DFT results

| formula | space group | case | functional | calculated VBM–CBM gap [eV] |
|---|---|---|---|---|
| In3Ga2ScN6 | Pmm2 | - | DFT-LDA | 0.77 |
| Mg2AgInS4 | Fmm2 | - | MN12-SX | 2.66 |
| YAlSi2 (10-11) | P-3m1 | 13.5 Å thick film | r2SCAN meta-GGA | 0.00 |
| Ag3Al | P-6m2 | (11-20) surface, 8.7 Å film | AM05 | 0.00 |